Calculated properties

r²SCAN+rVV10 gives Pu$_3$SeBr$_7$ [P3m1, no. 156] a CBM effective mass of 33.00 m₀.
r²SCAN+rVV10 gives C13H10BrNO [P-1] a CBM effective mass of 5.20 m₀.
r2SCAN predicts that Cs$_2$Ga$_3$(As$_3$O$_{10}$)(AsO$_4$)$_2$ [C2/c, no. 15] has a CBM effective mass of 0.49 m₀.
r2SCAN gives LiHgRhF$_6$ [P$\bar{3}$1c, no. 163] a CBM effective mass of 2.20 m₀.
r2SCAN gives Sb$_3$O(PO$_4$)$_3$ [P2$_1$/m, no. 11] a CBM effective mass of 1.00 m₀.
r²SCAN+rVV10 gives ordered Ba$_{0.5}$Ca$_{0.5}$S [P6$_3$/mmc, no. 194] a CBM effective mass of 0.58 m₀.
r²SCAN+U gives RbCrF$_4$ [C2/c, no. 15] a CBM effective mass of 1.50 m₀.
r2SCAN predicts that SmDyEr2N4 [P2/m] has a CBM effective mass of 0.19 m₀.